DFT results

Q: What does rMS-RPBEl give for orthorhombic intermetallic Ca5YAg3 (Amm2) (remark: doubtful: it includes the strain energy of another functional's geometry)?
A: The formation energy referenced to the P-62m phases of Ca2Ag and Y2Ag is 45.38 meV atom⁻¹.